First-principles data

With PBEsol, we obtain for F5GaZn (Immm, #71) (+3% uniaxial strain along [100], other dimensions held) a directionally averaged hole effective mass (harmonic mean) of 1.929 mₑ and a uniaxial stress (+ tensile, − compressive) of 6.545 GPa.
Calculations on Cs4K2PSb (P-6m2, #187) with HSE06 (remark: doubtful) yield a directionally averaged hole effective mass (harmonic mean) of 1.383 mₑ.
Calculations on cubic potassium hexabromotellurate (Fm-3m, #225) (-3% uniaxial strain along [001], other dimensions held) with r2SCAN yield a directionally averaged hole effective mass (harmonic mean) of 1.220 mₑ, an energy relative to the unstrained structure of 2.171 meV per atom and a uniaxial stress (+ tensile, − compressive) of -0.686 GPa.
With mBEEF, we obtain for C8H4Cr2O8P2 (Cmce, #64) (remark: doubtful) a directionally averaged hole effective mass (harmonic mean) of 5.827 mₑ.
Calculations on phenacite-type germanium nitride (+3.6% shear strain between [1-100] and [11-20]) with AM05 (remark: doubtful) yield a directionally averaged hole effective mass (harmonic mean) of 6.780 mₑ.
With SCAN, we obtain for Br4Cl2Cs2S (I4/mmm, #139) (remark: doubtful) a directionally averaged hole effective mass (harmonic mean) of 1.058 mₑ.
With PBEsol, we obtain for AlAu4Ga3Te8 (P1, #1) (on the lattice of Ag4AlGa3Te8) (remark: doubtful: the gap is so narrow that the bands may be inverted) a directionally averaged hole effective mass (harmonic mean) of 0.363 mₑ.
Calculations on KAgTlAlS4 (I-4) with WC yield a directionally averaged hole effective mass (harmonic mean) of 1.254 mₑ.
Calculations on Br4C4S3 (P-1, #2) (+1.5% biaxial strain in the (010) plane) with rVV10 (remark: doubtful) yield a directionally averaged hole effective mass (harmonic mean) of 2.427 mₑ.
With PBEsol, we obtain for C13H11Br2N2Sb (Cm, #8) (-1% biaxial strain in the (001) plane) (remark: doubtful: the cell may not be fully relaxed) a directionally averaged hole effective mass (harmonic mean) of 5.618 mₑ.
With MGGAC, we obtain for AsBe2P3Si2 (Pm, #6) (P1 order with 50% unlike pairs) a directionally averaged hole effective mass (harmonic mean) of 0.363 mₑ.
With PBEsol, we obtain for AlAs5B2Ga2 (Cm, #8) (+1% biaxial strain in the (010) plane) (remark: doubtful: the gap is so narrow that the bands may be inverted) a directionally averaged hole effective mass (harmonic mean) of 0.319 mₑ.
Calculations on a 2D form of magnesium iodide (MgI2) with MS2 yield a directionally averaged hole effective mass (harmonic mean) of 0.686 mₑ.
Calculations on Cl2GeLa2 (R-3m, #166) (+2.4% biaxial strain in the (0001) plane, other dimensions held) with r2SCAN+D3(BJ) yield a directionally averaged hole effective mass (harmonic mean) of 0.910 mₑ, an energy relative to the unstrained structure of 10.31 meV per atom and an average of the two in-plane principal stresses (tension taken as positive) of 2.297 GPa.
Calculations on C4H3F2N (Pbca, #61) (at 3 GPa) with r2SCAN+D3(BJ) yield a directionally averaged hole effective mass (harmonic mean) of 1.783 mₑ.
Calculations on carbon dioxide-III (at 6 GPa) with r2SCAN+D3(BJ) (remark: doubtful: two programs disagree under rVV10) yield a directionally averaged hole effective mass (harmonic mean) of 2.059 mₑ.
With r2SCAN, we obtain for palmierite-type Ba3Nb2O8 (R-3m) (-1% biaxial strain in the (0001) plane) a directionally averaged hole effective mass (harmonic mean) of 2.114 mₑ, an energy relative to the unstrained structure of 1.407 meV per atom and an average of the two in-plane principal stresses (tension taken as positive) of -1.044 GPa.
Calculations on InSbSSe2 (P3m1) (+1% uniaxial strain along [11-20]) with OFR2 yield a directionally averaged hole effective mass (harmonic mean) of 0.523 mₑ and a median optical excitation energy of 3.120 eV.
Calculations on O8Sr2Zr3 (C2/m, #12) with r2SCAN yield a directionally averaged hole effective mass (harmonic mean) of 2.258 mₑ.
Calculations on C6H16O4P2 (P-1, #2) (at 4 GPa) with r2SCAN+D3(BJ) (remark: doubtful) yield a directionally averaged hole effective mass (harmonic mean) of 1.387 mₑ.
Calculations on ClFYb (P4/nmm, #129) (at 3 GPa) with TASK (remark: doubtful) yield a directionally averaged hole effective mass (harmonic mean) of 1.426 mₑ.
Calculations on lithium thioantimonite (Li3SbS3) (R-3, #148) (+2% biaxial strain in the (0001) plane) with r2SCAN yield a directionally averaged hole effective mass (harmonic mean) of 0.890 mₑ, an energy relative to the unstrained structure of 3.261 meV per atom and an average of the two in-plane principal stresses (tension taken as positive) of 0.992 GPa.
Calculations on S (P21/c) (at 4 GPa) with r2SCAN+D3(BJ) yield a directionally averaged hole effective mass (harmonic mean) of 1.064 mₑ.
Calculations on OSr2Te (P4/nmm, #129) with PBEsol yield a directionally averaged hole effective mass (harmonic mean) of 0.604 mₑ, a modulus of rigidity (Hill average) of 18.29 GPa, an isotropic Young's modulus in the Voigt–Reuss–Hill (VRH) scheme of 48.63 GPa, a second-order elastic constant C11 of 72.45 GPa and a second-order elastic constant C12 of 65.34 GPa.